Simulation summary

Aluminum at the silver position in delafossite AgInO₂ (site fraction 1/16) was studied in r2SCAN+D3(BJ) (remark: doubtful), where its substitution energy E_sub equals -1.40 eV.
W substituting for Zr in ZrIr2Pd (P4/mmm) (1 in 8) was studied in r2SCAN, where its substitution energy E_sub equals 2.17 eV.